Relaxed structures from a DFT study of In on Al's site near the interface of amorphous Al2O3 on amorphous In3GaZn2O8

They can include metastable forms and reference structures, such as a clean host or a free molecule. Learned potentials proposed many of the starting structures, and made any amorphous part.

A periodic cell (Al103Ga20In61O316Zn40), relaxed in HSE06:
540
Lattice="11 11 0 -11 11 0 0 0 26.1985" pbc="T T T"
O -3.464 9.454 0.236
O 0.319 10.045 0.204
O 0.338 21.071 0.21
O 7.542 9.475 0.252
In -2.745 3.536 0.38
In -2.753 14.517 0.389
O -5.462 7.175 0.608
O 5.535 7.193 0.626
In 2.579 3.748 0.655
In 2.588 14.747 0.657
Zn -4.077 11.207 0.807
Zn 6.93 11.24 0.787
Zn -7.406 11.331 0.766
Zn 3.603 11.334 0.769
O -1.767 5.182 1.032
Ga -5.259 5.295 1.037
O -1.736 16.152 1.026
Ga -5.254 16.306 1.045
In 3.463 7.46 1.093
O 1.305 7.7 1.141
In -1.626 9.068 1.074
O -5.01 14.186 1.129
O 5.996 14.207 1.138
In 3.471 18.468 1.094
O 1.321 18.718 1.135
In -1.608 20.104 1.073
O 3.872 5.219 1.414
In 0.098 5.998 1.421
O 3.871 16.222 1.415
In 0.111 17.018 1.409
Zn 0.062 2.404 1.614
Zn 0.057 13.421 1.609
O -1.812 2.269 1.698
O 3.266 9.667 1.746
O -1.814 13.251 1.709
O -7.726 9.669 1.752
Zn 1.327 9.691 1.95
O -7.706 13.025 1.924
O 3.31 13.029 1.92
Zn -9.663 9.717 1.955
O 1.043 3.979 2.274
O 1.069 14.956 2.282
O -1.564 7.491 2.425
O -5.148 11.12 2.435
O 5.871 11.136 2.422
O -1.51 18.491 2.388
O -2.152 10.486 2.572
O 8.877 10.498 2.584
O -10.138 11.791 2.582
O 0.874 11.786 2.559
Zn -2.542 5.721 2.733
O -4.451 16.669 2.742
Zn -2.512 16.727 2.715
O -4.484 5.659 2.76
In -5.639 13.121 2.76
In 5.366 13.133 2.768
O -7.085 7.261 3.153
O 3.901 7.258 3.152
Zn 4.106 5.166 3.421
Zn 4.136 16.167 3.413
Zn -2.118 2.711 3.529
Ga -0.669 11.084 3.462
Ga 10.334 11.076 3.531
Ga -8.653 12.527 3.487
Ga 2.353 12.53 3.472
Zn -2.13 13.702 3.539
O 0.545 6.497 3.622
In -6.743 9.428 3.592
O 0.238 9.434 3.642
In 4.249 9.43 3.578
O 0.591 17.491 3.606
O 0.276 20.437 3.651
O 7.167 12.968 3.945
O -1.571 4.494 4.038
O -3.842 12.946 3.952
O -1.546 15.483 4.016
Ga -0.823 7.73 4.133
In 7.262 10.701 4.132
Ga -0.769 18.732 4.097
O -4.863 8.917 4.187
O 6.129 8.937 4.193
In -3.745 10.685 4.163
O -6.267 14.501 4.163
O 4.728 14.497 4.19
In 0.631 4.427 4.318
Zn 2.292 7.089 4.282
O -7.512 11.31 4.311
O 3.531 11.336 4.286
In 0.661 15.426 4.314
Zn 2.33 18.089 4.312
O -0.959 1.489 4.618
In -4.576 6.895 4.588
In 6.434 6.903 4.556
O -0.972 12.449 4.598
O 2.651 5.255 4.833
O 2.682 16.254 4.84
O 1.759 2.568 4.894
O 1.779 13.559 4.892
O -2.477 7.129 5.032
O -2.447 18.143 4.965
O 2.893 8.698 5.215
O -8.035 8.665 5.272
Zn 1.135 9.485 5.414
Zn 1.218 20.478 5.407
O -2.224 10.145 5.643
O 8.844 10.184 5.558
In -4.711 13.881 5.599
In 6.323 13.889 5.614
O -4.151 4.989 5.687
O -4.14 16 5.66
O -0.203 8.097 5.92
O -0.146 19.095 5.888
O -4.675 11.461 5.994
Zn 4.356 11.503 6.024
O 6.378 11.505 5.987
In -2.038 15.986 6.035
In -2.049 4.979 6.081
Zn -6.68 11.475 6.057
In 3.086 3.869 6.226
O 5.136 6.924 6.212
In 3.14 14.858 6.207
O 0.094 4.856 6.297
O -5.779 6.964 6.315
O 0.109 15.869 6.283
Zn 1.151 1.573 6.537
In -1.842 12.039 6.467
In 9.136 12.058 6.476
Zn 1.168 12.577 6.535
O -6.505 13.374 6.587
O 4.54 13.376 6.618
O -2.899 13.946 6.708
O -2.891 2.953 6.773
In -2.109 19.418 6.78
In -2.16 8.382 6.884
O -9.81 10.639 6.902
O 1.096 10.647 6.908
Zn 0.338 6.569 7.093
In 3.843 8.227 7.067
Zn 0.38 17.579 7.07
In -7.094 8.227 7.18
Zn -5.101 5.481 7.343
Zn -5.179 16.462 7.265
O -0.417 13.101 7.436
O -0.412 2.004 7.512
O -6.672 10.26 7.633
O 4.35 10.259 7.561
O -1.665 17.441 7.608
O -1.682 6.404 7.684
O 2.11 2.804 7.765
O 2.142 13.818 7.756
O 1.739 7.757 7.873
O 7.165 8.748 7.872
O 1.789 18.746 7.905
O 4.151 4.69 8.041
In -4.548 10.72 8.004
In 6.452 10.769 7.99
O -3.774 8.737 8.146
O 4.186 15.701 8.076
Ga 0.872 9.447 8.26
Ga 0.94 20.458 8.257
O 8.361 11.538 8.391
O -2.644 11.59 8.375
In -7.006 13.484 8.68
In 4.036 13.526 8.696
In -3.258 13.794 8.78
O -0.815 20.151 8.818
O -0.847 9.144 8.912
O -5.045 12.694 8.88
In 7.802 13.785 8.88
O -4.196 15.841 8.878
O -4.169 4.826 8.957
O 5.978 12.705 8.975
In 0.348 2.985 9.13
O 4.353 7.967 9.117
In 0.375 14.019 9.065
Zn -2.41 16.657 9.204
Zn -2.356 5.616 9.34
O -6.575 8.002 9.289
O -1.578 14.912 9.644
O -1.554 3.841 9.734
In 6.496 8.02 9.681
Zn 2.19 7.515 9.835
O 1.828 9.624 9.837
In 3.953 10.037 9.761
O -9.16 9.61 9.876
In -7.019 10.059 9.885
O 3.323 11.996 9.889
Zn 2.238 18.508 9.869
In 4.733 5.185 10.011
O -7.703 12.017 9.985
In 4.785 16.268 10.024
In -4.364 8.197 10.11
In -1.707 11.134 10.133
O 6.087 10.023 10.192
O -4.917 10.245 10.234
In 9.282 11.079 10.171
O -0.055 12.291 10.239
O -0.1 1.276 10.346
O 1.798 3.723 10.407
O 1.728 14.832 10.402
O -2.562 18.228 10.396
Ga -0.903 19.072 10.37
Ga -0.885 8.1 10.528
O -2.491 7.147 10.624
Zn 1.592 11.465 10.606
O 0.451 17.899 10.649
O 0.478 6.922 10.679
Zn -9.452 11.42 10.683
O -6.387 14.228 10.657
O 4.555 14.299 10.724
O -3.005 12.779 10.841
Zn -5.031 12.566 10.875
O 7.982 12.663 10.892
O 3.152 6.298 11.008
Zn 5.949 12.795 10.986
O 5.916 6.516 11.068
O 3.168 17.322 11.087
O -5.011 6.441 11.218
O -1.184 20.534 11.543
O -1.33 9.632 11.573
Ga -7.992 13.775 11.565
Ga 2.926 13.918 11.567
In -1.961 14.304 11.689
In 1.398 5.283 11.829
O 3.8 9.429 11.896
In 1.332 16.36 11.87
In -1.802 2.893 12.001
O -7.212 9.51 12.05
Zn -3.307 17.666 12.222
In 4.416 7.386 12.314
In -6.479 7.459 12.331
Zn 5.73 10.144 12.254
O -8.873 12.32 12.319
O 2.17 12.38 12.255
Zn -3.174 6.254 12.355
O -0.206 4 12.48
O -0.202 14.721 12.509
O -4.626 8.55 12.629
O 5.437 11.965 12.606
O -3.076 15.762 12.647
O -3.198 4.344 12.687
O -5.575 12.21 12.675
O 3.003 4.126 12.804
O 6.213 8.382 12.837
Zn -5.414 10.316 12.771
O 2.755 15.152 12.905
Ga -0.68 9.983 13.297
Ga -1.071 20.041 13.345
O -0.938 1.383 13.366
O 0.739 8.835 13.423
O -0.698 11.85 13.426
Ga 0.885 1.44 13.634
Ga 1.03 12.514 13.644
O -2.317 18.697 13.571
In -8.509 9.44 13.672
In 2.739 9.613 13.66
O 0.626 19.416 13.742
O 1.007 5.662 13.903
O 0.669 16.715 13.904
O 3.363 7.583 14.04
O 3.412 18.51 13.998
O -2.546 6.946 14.072
Al 0.056 4.233 14.199
Ga -4.977 12.997 14.191
O 5.434 14.428 14.165
Al -0.116 15.2 14.183
Al -3.871 3.94 14.261
Ga 5.9 12.55 14.278
O -3.129 13.402 14.308
O -5.233 14.827 14.277
Al -3.436 15.248 14.307
Zn 3.889 4.352 14.407
O 7.646 13.248 14.495
Zn 3.761 15.266 14.462
In -3.763 8.529 14.592
O -9.617 10.944 14.58
O 1.702 11.107 14.622
O 1.056 2.888 14.738
In 7.121 8.641 14.678
O -4.625 10.437 14.669
O 6.363 10.592 14.806
O 0.873 13.893 14.812
In 0.809 7.371 14.886
O -1.652 9.878 14.874
O 9.423 9.97 14.884
Al 0.694 18.097 14.926
O -1.597 15.496 15.085
O -1.326 4.422 15.254
In -1.827 12.08 15.302
In 9.19 12.107 15.301
O -3.717 16.713 15.389
O -3.891 5.25 15.469
Al -2.146 5.982 15.68
O -7.938 9.339 15.736
Al -7.358 7.588 15.834
O 3.128 9.362 15.785
O 4.108 5.755 15.863
O -5.376 7.611 15.917
Al 3.697 7.622 15.911
O -5.655 12.564 15.917
O 4.012 16.708 15.897
O -0.808 18.275 15.89
O -0.883 7.292 16.042
O 5.639 7.695 15.984
Al -2.049 17.002 16
O 5.238 12.499 16.101
O 1.897 17.827 16.147
O 3.11 3.51 16.269
Al -9.154 10.509 16.284
Al 1.93 10.545 16.331
Al -4.828 11.021 16.301
O 2.971 14.494 16.331
Al 5.791 5.856 16.413
O 2.05 6.886 16.403
Al -1.293 8.957 16.41
Al -1.242 19.983 16.355
Al 1.284 2.64 16.519
Al -5.3 5.794 16.453
Al 6.217 11.076 16.498
Al 1.203 13.65 16.595
O -0.539 2.101 16.694
Al 2.468 5.172 16.73
O 8.071 8.477 16.672
O -3.009 8.635 16.684
O -0.633 13.08 16.745
Al 2.358 16.184 16.723
O -3.172 11.45 16.808
O 0.318 9.753 16.892
O 7.922 11.371 16.9
O -8.888 12.133 16.873
O 0.296 20.727 16.949
O 0.779 4.337 17.025
O 2.018 12.156 16.978
Al -6.385 13.842 16.957
Al 4.516 13.836 17.035
O 0.614 15.333 17.061
Al -1.178 3.747 17.166
O -5.239 15.187 17.245
O -5.538 9.834 17.385
Al -1.231 14.616 17.437
O 5.634 15.167 17.374
O -2.141 5.265 17.466
Al -4.515 8.251 17.486
O 5.523 9.82 17.485
Al 6.527 8.253 17.551
O -2.112 16.194 17.575
O 8.066 13.928 17.724
O -7.177 7.735 17.857
O 3.935 7.738 17.934
O -2.961 13.916 17.864
Al -3.705 4.488 18.03
O -4.422 6.423 17.956
O -4.374 17.408 18.003
O -8.419 10.255 18.223
O 2.607 10.263 18.233
Al -3.736 15.49 18.153
Al -6.933 9.39 18.341
Al 4.089 9.396 18.39
Al -3.093 12.259 18.372
Al 7.942 12.329 18.378
O -6.761 13.015 18.445
O 2.624 5.274 18.491
O 4.136 13.04 18.537
O 2.51 16.324 18.468
Al 0.838 9.647 18.65
Al -8.439 12.142 18.705
Al 0.826 20.642 18.685
O 1.465 2.587 18.782
Al 2.503 12.149 18.788
O 1.397 13.618 18.835
Al 2.693 6.963 18.925
Al 1.109 4.391 19.033
Al 2.687 17.977 18.973
O -0.767 3.56 19.064
O 1.332 8.039 19.149
Al 1.079 15.407 19.128
O -0.853 9.135 19.223
O -4.531 11.614 19.173
O 6.46 11.684 19.152
O -0.821 14.528 19.226
O 1.309 19.021 19.18
O -4.236 8.539 19.253
O 6.81 8.549 19.299
O -0.864 20.131 19.283
O 0.074 5.797 19.421
O -1.676 11.91 19.38
O 9.326 11.966 19.406
Al -0.113 1.918 19.475
O -10.229 11.238 19.54
O 0.017 16.79 19.48
O 0.796 11.242 19.554
Al -0.135 12.885 19.566
Al -3.795 6.806 19.665
Al -3.805 17.829 19.744
O -3.506 4.776 19.821
Al -1.557 5.071 19.854
Al -0.339 7.466 19.868
O -3.516 15.781 19.909
Al -0.36 18.479 19.934
O -2.075 6.843 19.984
Al -5.927 12.561 19.974
Al 5.054 12.587 20.003
Al -1.585 16.079 19.989
O -6.499 9.386 20.136
O -2.094 17.844 20.074
O 4.516 9.409 20.169
Al -4.642 10.004 20.281
Al 6.361 10.037 20.294
Al -1.531 10.367 20.253
Al 9.468 10.416 20.258
O -7.654 11.907 20.397
O 3.299 11.915 20.479
O 3.398 6.832 20.555
O 3.42 17.8 20.56
O 1.819 4.342 20.897
O -5.072 6.419 20.872
O 5.902 6.422 20.907
O 1.812 15.348 20.928
O -5.109 13.867 20.975
O 5.905 13.873 20.985
O -3.041 10.216 21.051
O 7.955 10.263 21.06
O 0.433 1.944 21.235
Al -6.182 7.794 21.287
Al 4.801 7.808 21.302
O 0.428 12.923 21.295
Al -4.898 15.668 21.348
Al 6.15 15.668 21.291
Al -10.069 11.234 21.432
O -5.442 11.395 21.386
O 5.557 11.411 21.386
O -8.949 9.863 21.547
Al -7.229 10.504 21.475
Al 3.77 10.504 21.508
Al 0.955 11.21 21.463
O -1.179 4.665 21.564
Al 2.917 5.528 21.627
O 0.128 7.466 21.592
O 2.058 9.833 21.557
O 0.13 18.465 21.642
O -0.595 10.426 21.722
O 10.395 10.446 21.732
O -1.183 15.662 21.659
Al 2.927 16.528 21.668
O -4.863 8.829 21.966
O 6.146 8.834 21.978
Al 1.348 3.128 22.071
Al 1.35 14.124 22.108
O 4.334 4.606 22.223
O 4.337 15.599 22.224
Al -4.518 12.712 22.302
Al 6.504 12.719 22.311
Al 1.673 8.165 22.374
Al 1.676 19.191 22.394
Al 0.077 5.78 22.458
Al 0.089 16.786 22.543
O -7.401 8.301 22.573
O 3.602 8.293 22.596
Al -3.468 9.599 22.641
Al 7.537 9.619 22.646
O -2.859 13.312 22.698
O 8.162 13.324 22.692
O -3.83 4.874 22.816
O 1.846 6.322 22.786
O 1.863 17.339 22.818
O -3.848 15.871 22.854
Al -2.17 4.151 22.951
O -8.27 13.443 23.011
O 2.73 13.437 23.036
Al -2.208 15.114 22.994
O 0.59 4.062 23.313
O -7.043 10.94 23.283
O 3.959 10.94 23.303
Al -0.573 10.004 23.415
O 0.996 11.418 23.437
O -10.015 11.452 23.425
O 0.616 15.075 23.35
Al -0.57 21.033 23.422
O -2.052 8.915 23.454
Al -6.885 14.418 23.519
Al 4.124 14.415 23.518
O -2.046 19.936 23.462
O -3.987 11.101 23.562
O 7.005 11.111 23.56
O -1.234 5.901 23.703
O -5.444 13.396 23.691
O 5.565 13.4 23.693
O -1.213 16.921 23.775
O 0.706 8.803 23.854
Al -8.379 11.877 23.865
Al 2.623 11.874 23.89
O 0.721 19.843 23.864
O -6.024 6.46 24.084
O 4.97 6.454 24.119
Al -4.483 5.768 24.215
Al -6.897 7.92 24.201
Al 4.104 7.922 24.222
Al -5.614 10.81 24.329
Al 5.394 10.822 24.34
Al -2.494 12.491 24.252
Al 8.544 12.549 24.257
Al -4.48 16.788 24.251
Al -1.79 7.388 24.386
Al -1.79 18.417 24.408
O -1.669 3.383 24.598
O -1.195 11.319 24.552
O 9.812 11.342 24.567
O -1.68 14.372 24.608
O -3.482 7.122 24.82
O -5.653 9.11 24.803
O 5.339 9.122 24.826
O -3.484 18.151 24.836
Al 0.071 3.829 24.953
Al 0.054 14.83 24.976
Al 0.516 0.601 25.35
O -7.009 14.386 25.305
O 3.995 14.393 25.305
O 2.786 19.057 25.346
O 2.773 8.047 25.354
Al 0.502 11.585 25.355
O -8.667 11.607 25.541
O -4.426 4.631 25.575
Al 0.97 8.395 25.615
O 2.321 11.604 25.561
O -3.563 12.786 25.647
O 7.448 12.806 25.642
Al -5.341 13.562 25.593
Al 5.674 13.593 25.587
O -4.406 15.657 25.608
Al 0.986 19.422 25.62
O -0.785 7.758 25.782
Al -4.496 8.208 25.799
Al 6.503 8.231 25.822
O -5.831 11.75 25.826
O 5.175 11.772 25.83
O -0.773 18.797 25.789
O 0.444 2.317 25.854
O 0.421 13.303 25.852
O 1.008 4.922 25.973
O 1.012 15.914 25.989
